{"formula": "short-circuited W(110)/Pca2_1-Hf₀.₅Zr₀.₅O₂(001)/W(110) heterostructure", "case": "8 cation planes thick, ordered alloy, bcc W strained to fit the film, abrupt single-domain model, polarization counted from cubic fluorite, with Ta in place of the metal of the electrode's first plane at its top interface, polarized away from the top interface, at the interface that the polarization points toward", "xc": "r²SCAN+rVV10", "remark": "not checked against measurements", "out-of-plane separation Δz between the film's outermost cations and the electrode's terminating plane [Å]": 2.55, "vertical buckling in the electrode's terminating layer at the interface [Å]": 0.33, "area-normalized Bader charge of the adjacent half-electrode [e/nm²]": -0.17, "mean Bader charge on the outermost oxygen atoms of the film [e]": -1.26, "largest outward offset of the film's O from its terminal cation layer [Å]": 0.89}
{"formula": "a shorted capacitor of polar (Pca21) Hf0.5Zr0.5O2 (111) between Ru(0001) electrodes", "case": "6 cation planes thick, ordered alloy, hcp Ru strained to fit the film, abrupt single-domain model, polarization counted from cubic fluorite, with Ge in place of all the outermost cations at its top interface, polarized toward the top interface, at the interface that the polarization points away from", "xc": "r²SCAN+rVV10", "remark": "not checked against measurements; the film became distorted at an interface", "out-of-plane separation Δz between the film's outermost cations and the electrode's terminating plane [Å]": 2.89, "vertical buckling in the electrode's terminating layer at the interface [Å]": 0.14, "area-normalized Bader charge of the adjacent half-electrode [e/nm²]": 1.38, "mean Bader charge on the outermost oxygen atoms of the film [e]": -1.24, "largest outward offset of the film's O from its terminal cation layer [Å]": 0.98}
{"formula": "a shorted capacitor of polar (Pca21) HfO2 (001) between Mo(110) electrodes", "case": "8 cation planes thick, bcc Mo strained to fit the film, abrupt single-domain model, polarization counted from cubic fluorite, with 1 O removed for each outermost cation at its top interface, polarized toward the top interface, at the interface that the polarization points away from", "xc": "r²SCAN+rVV10", "remark": "not checked against measurements", "out-of-plane separation Δz between the film's outermost cations and the electrode's terminating plane [Å]": 2.75, "vertical buckling in the electrode's terminating layer at the interface [Å]": 0.29, "area-normalized Bader charge of the adjacent half-electrode [e/nm²]": 2.85, "mean Bader charge on the outermost oxygen atoms of the film [e]": -1.25, "largest outward offset of the film's O from its terminal cation layer [Å]": 1.44}
{"formula": "shorted capacitor of polar (Pca21) Hf0.5Zr0.5O2 (001) on Ti-ended TiN(111) and under RuAl(110)", "case": "8 cation planes thick, ordered alloy, rock-salt TiN and CsCl-type RuAl strained to fit the film, abrupt single-domain model, polarization counted from cubic fluorite, polarized toward the top interface, at the interface that the polarization points away from", "xc": "r²SCAN+rVV10", "remark": "not checked against measurements", "out-of-plane separation Δz between the film's outermost cations and the electrode's terminating plane [Å]": 2.80, "vertical buckling in the electrode's terminating layer at the interface [Å]": 0.15, "area-normalized Bader charge of the adjacent half-electrode [e/nm²]": 6.24, "mean Bader charge on the outermost oxygen atoms of the film [e]": -1.40, "largest outward offset of the film's O from its terminal cation layer [Å]": 1.70}
{"formula": "a shorted capacitor of polar (Pca21) HfO2 (001) between W(110) electrodes", "case": "8 cation planes thick, bcc W strained to fit the film, abrupt single-domain model, polarization counted from cubic fluorite, with 1/2 O added and 1/2 H added for each outermost cation at its top interface, polarized toward the top interface, at the interface that the polarization points away from", "xc": "r²SCAN+rVV10", "remark": "not checked against measurements", "out-of-plane separation Δz between the film's outermost cations and the electrode's terminating plane [Å]": 2.79, "vertical buckling in the electrode's terminating layer at the interface [Å]": 0.24, "area-normalized Bader charge of the adjacent half-electrode [e/nm²]": 3.22, "mean Bader charge on the outermost oxygen atoms of the film [e]": -1.26, "largest outward offset of the film's O from its terminal cation layer [Å]": 1.48}
{"formula": "short-circuited Rh/KNbO₃/Rh heterostructure (tetragonal P4mm film, all layers (001)-oriented)", "case": "16 cation planes thick, ending in NbO2 below and KO above, fcc Rh strained to fit the film, abrupt single-domain model, polarized toward the top interface, reached by spontaneous reversal from the opposite polarity, at the interface that the polarization points away from", "xc": "r²SCAN+rVV10", "remark": "not checked against measurements", "out-of-plane separation Δz between the film's outermost cations and the electrode's terminating plane [Å]": 2.12, "vertical buckling in the electrode's terminating layer at the interface [Å]": 0.02, "area-normalized Bader charge of the adjacent half-electrode [e/nm²]": 0.28, "mean Bader charge on the outermost oxygen atoms of the film [e]": -1.15, "largest outward offset of the film's O from its terminal cation layer [Å]": 0.05}
{"formula": "(0001)-oriented wurtzite Al₀.₆₇Sc₀.₃₃N between short-circuited titanium-terminated TiN(111) electrodes", "case": "8 cation planes thick, ordered alloy with zigzag chains of the rarer cation, rock-salt TiN strained to fit the film, abrupt single-domain model, with Hf in place of all the outermost cations at its top interface, polarized toward the top interface, at the interface that the polarization points away from", "xc": "r²SCAN+rVV10", "remark": "not checked against measurements; the electrode is strained by up to 5.6%", "out-of-plane separation Δz between the film's outermost cations and the electrode's terminating plane [Å]": 2.46, "vertical buckling in the electrode's terminating layer at the interface [Å]": 0.08, "area-normalized Bader charge of the adjacent half-electrode [e/nm²]": 5.76, "mean Bader charge on the outermost nitrogen atoms of the film [e]": -2.18, "largest outward offset of the film's N from its terminal cation layer [Å]": 0.85}
{"formula": "a shorted capacitor of polar (Pca21) Hf0.5Zr0.5O2 (001) between O-ended RuO2(100) electrodes", "case": "6 cation planes thick, ordered alloy, rutile RuO2 strained to fit the film, abrupt single-domain model, polarization counted from cubic fluorite, polarity named as it started, at the interface that the polarization points away from", "xc": "r²SCAN+rVV10", "remark": "not checked against measurements; the film distorted out of its phase; the film reconstructed here", "out-of-plane separation Δz between the film's outermost cations and the electrode's terminating plane [Å]": 1.65, "vertical buckling in the electrode's terminating layer at the interface [Å]": 0.39, "area-normalized Bader charge of the adjacent half-electrode [e/nm²]": -1.25, "mean Bader charge on the outermost oxygen atoms of the film [e]": -1.09, "largest outward offset of the film's O from its terminal cation layer [Å]": 1.41}
{"formula": "a shorted capacitor of wurtzite Zn0.67Mg0.33O (0001) between Au(111) electrodes", "case": "8 cation planes thick, ordered alloy with zigzag chains of the rarer cation, fcc Au strained to fit the film, abrupt single-domain model, at the interface that the polarization points toward", "xc": "r²SCAN+rVV10", "remark": "not checked against measurements; an electrode reconstructed", "out-of-plane separation Δz between the film's outermost cations and the electrode's terminating plane [Å]": 2.43, "vertical buckling in the electrode's terminating layer at the interface [Å]": 0.23, "area-normalized Bader charge of the adjacent half-electrode [e/nm²]": -2.87, "mean Bader charge on the outermost oxygen atoms of the film [e]": -1.39, "largest outward offset of the film's O from its terminal cation layer [Å]": -0.64}
{"formula": "a shorted capacitor of polar (Pca21) Hf0.5Zr0.5O2 (001) between Mo(110) electrodes", "case": "8 cation planes thick, ordered alloy, bcc Mo strained to fit the film, abrupt single-domain model, polarization counted from cubic fluorite, with Zn in place of all the outermost cations and 1 O removed for each outermost cation at its top interface, polarized away from the top interface, at the interface that the polarization points away from", "xc": "r²SCAN+rVV10", "remark": "not checked against measurements; the film reconstructed here", "out-of-plane separation Δz between the film's outermost cations and the electrode's terminating plane [Å]": 2.21, "vertical buckling in the electrode's terminating layer at the interface [Å]": 0.59, "area-normalized Bader charge of the adjacent half-electrode [e/nm²]": 4.32}
{"formula": "a shorted capacitor of polar (Pca21) HfO2 (001) between Ti-ended TiN(111) electrodes", "case": "8 cation planes thick, rock-salt TiN strained to fit the film, abrupt single-domain model, polarization counted from cubic fluorite, with 1 O removed for each outermost cation at its top interface, polarized toward the top interface, at the interface that the polarization points away from", "xc": "r²SCAN+rVV10", "remark": "not checked against measurements", "out-of-plane separation Δz between the film's outermost cations and the electrode's terminating plane [Å]": 2.75, "vertical buckling in the electrode's terminating layer at the interface [Å]": 0.17, "area-normalized Bader charge of the adjacent half-electrode [e/nm²]": 6.27, "mean Bader charge on the outermost oxygen atoms of the film [e]": -1.40, "largest outward offset of the film's O from its terminal cation layer [Å]": 1.64}
{"formula": "TiN/o-Hf₀.₅Zr₀.₅O₂/TiN stack in short circuit ((001)-oriented Pca2_1 film, N-terminated (111) electrodes)", "case": "6 cation planes thick, ordered alloy, rock-salt TiN strained to fit the film, abrupt single-domain model, polarization counted from cubic fluorite, at the interface that the polarization points away from", "xc": "r²SCAN+rVV10", "remark": "not checked against measurements; an electrode reconstructed", "out-of-plane separation Δz between the film's outermost cations and the electrode's terminating plane [Å]": 3.68, "vertical buckling in the electrode's terminating layer at the interface [Å]": 0.27, "area-normalized Bader charge of the adjacent half-electrode [e/nm²]": 2.81, "mean Bader charge on the outermost oxygen atoms of the film [e]": -1.28, "largest outward offset of the film's O from its terminal cation layer [Å]": 1.39}
{"formula": "RhAl(001)/PbZr₀.₅Ti₀.₅O₃(001)/RhAl(001) capacitor (P4mm film, Rh-terminated electrodes) under short-circuit boundary conditions", "case": "16 cation planes thick, ending in (Zr,Ti)O2 below and PbO above, ordered alloy, CsCl-type RhAl strained to fit the film, abrupt single-domain model, polarized toward the top interface, at the interface that the polarization points toward", "xc": "r²SCAN+rVV10", "remark": "not checked against measurements; the electrode is strained by up to 5.2%", "out-of-plane separation Δz between the film's outermost cations and the electrode's terminating plane [Å]": 2.59, "vertical buckling in the electrode's terminating layer at the interface [Å]": 0.06, "area-normalized Bader charge of the adjacent half-electrode [e/nm²]": -1.67, "mean Bader charge on the outermost oxygen atoms of the film [e]": -1.21, "largest outward offset of the film's O from its terminal cation layer [Å]": -0.35}
{"formula": "a shorted capacitor of monoclinic (P21/c) HfO2 (001) between Rh(110) electrodes", "case": "8 cation planes thick, clamped to the polar phase's lattice, twofold axis a along the polar phase's long axis, fcc Rh strained to fit the film, abrupt single-domain model, at the wider of its two interfaces", "xc": "r²SCAN+rVV10", "remark": "not checked against measurements", "out-of-plane separation Δz between the film's outermost cations and the electrode's terminating plane [Å]": 2.60, "vertical buckling in the electrode's terminating layer at the interface [Å]": 0.23, "area-normalized Bader charge of the adjacent half-electrode [e/nm²]": 0.05, "mean Bader charge on the outermost oxygen atoms of the film [e]": -1.20, "largest outward offset of the film's O from its terminal cation layer [Å]": 1.16}